Calculated properties

Fe6SnGe (P4/mmm) by HSE06 (remark: without LO-TO splitting) -> highest zone-center phonon 277 cm-1
TiNbCr4 (F-43m) by PBEsol (remark: without LO-TO splitting) -> highest zone-center phonon 426 cm-1